Simulation summary

## Heusler Co2MnGa in Fm-3m, Mg substituting for Co, 1 in 16
SOGGA results
remark: doubtful: it includes the strain energy of another functional's geometry
substitution energy E_sub: 1.7 eV

## AuCu5Sn4Bi2 in P3m1, Ag substituting for Bi (next to 6 Cu), 1 in 6
hybrid DFT (HSE06) results
substitution energy E_sub: 0.4 eV

## HfNi₄Si₂ in P4₂/mnm, Sn_Si, 1 of 8 replaced
GAM results
substitution energy E_sub: 2.7 eV

## TiCr₂ in Fd-3m, Y_Ti, 1 of 8 replaced
DFT-PBEsol results
substitution energy E_sub: 2.2 eV